Calculated properties

At the GGA-PBE level, NbNBr (P3m1, #156) (remark: doubtful: it includes the strain energy of another functional's geometry) shows an E_f of -0.47 eV/atom.
According to GGA-PBE, the (010) surface of TaMo (Cmmm) (9.3 Å film) has a work function Φ of 4.64 eV.
According to PBE+D3(BJ), TaNbPt2SSe7 (Pm, #6) has a mass density of 8.455 g cm⁻³, a nearest-neighbor distance averaged over all atoms of 2.503 Å, a unit-cell parameter a of 6.036 Å, a unit-cell parameter b of 3.546 Å, a c lattice constant of 11.46 Å and a β angle of the conventional unit cell of 90.92 deg.
According to GGA-PBEsol, the (110) face of fcc titanium (11.5 Å thick) has a nearest-neighbor distance averaged over all atoms of 2.783 Å, a z_max − z_min of the slab's atomic positions of 9.781 Å and a smallest interatomic separation of 2.735 Å.
At the vdW-DF level, Sn5ZnO6 (Pmm2) shows an electron effective mass m* of 0.44 m_e.
At the GGA-PBEsol level, a Ge substitutional on Sb (Ge_Sb) in Ga3As2Sb (P3m1, #156) (1-in-4 replacement) shows a unit-cell parameter a of 4.083 Å, a c lattice constant of 10.11 Å, an average bond length at the dopant site (4 nearest neighbors) of 2.436 Å and a volume change per atom of -2.231 %.
At the revPBE level, the (110) face of fluorite-type nickel disilicide (15.2 Å thick) shows a work function Φ of 4.45 eV. Measurements on NiSi2 (Fm-3m) find a work function of 5.03 eV.
At the GGA-PBEsol level, iron difluoride (P4_2/mnm, #136) (remark: not the ground state) shows a unit-cell parameter a of 5.012 Å, a c lattice constant of 2.789 Å, a mass density of 4.450 g cm⁻³, a nearest-neighbor distance averaged over all atoms of 2.011 Å and a smallest interatomic separation of 2.011 Å. As measured, it has a = 4.69, c = 3.31 Å (rutile) and a density of 4.28 g/cm³ (rutile).
At the LDA level, the (010) surface of MnNiP (Pnma) (3.4 Å film) (remark: doubtful: it includes the strain energy of another functional's geometry) shows a surface formation energy of 2.22 J/m².
At the GGA-PBEsol level, an Al substitutional on Si (Al_Si) (site 1 of 2) in GeSi3O8 (C2, #5) (1-in-6 replacement) shows an energy of substitution of 2.74 eV.
According to PBE0, SiGe (Pmna, #53) (-3% biaxial strain in the (001) plane) (remark: doubtful) has a calculated widest band gap in the vicinity of the Fermi level of 1.314 eV and a calculated energy gap between occupied and unoccupied states of 1.314 eV. In experiments on Si0.5Ge0.5 (alloy, amorphous), the optical gap is 1.45 eV (film, hydrogenated a-Si,Ge:H, about 50 at.% Ge, glow discharge, Tauc plot).
According to r2SCAN+rVV10, a neutral W vacancy defect (Vac_W) in WAl5 (P6_322, #182) (Al-rich case, periodic cell with 36 atoms) (remark: doubtful: it includes the strain energy of another functional's geometry) has a formation energy E_f of 1.87 eV.
According to GGA-PBE, WPb2 (P6_222, #180) has a cell volume per atom of 22.8 Å³ per atom.
At the MACE-MPA-0 (machine-learned potential) level, the (100) face of Pb4SnSe5 (I4/mmm, #139) (6.4 Å thick) shows a surface formation energy of 0.40 J/m².
According to LDA, a slab model of the (110) surface of cadmium(II) selenide (ca. 9 Å thick) has an electron affinity of 4.76 eV.
At the MACE-MPA-0 (machine-learned potential) level, Eu3Zn6As4P2 (C2/m, #12) shows a shear modulus (VRH average) of 32.45 GPa, a VRH-averaged elastic modulus E of 82.78 GPa, a max. Γ phonon freq. (computed cell) of 269.1 1/cm, a ΔE_mix vs. P-3m1 EuZn2P2 and P-3m1 EuZn2As2 of 1.656 meV atom⁻¹, a Poisson's ratio (Voigt–Reuss–Hill average) of 0.276 and a longitudinal wave speed cL in a polycrystal of 4.086 km s⁻¹.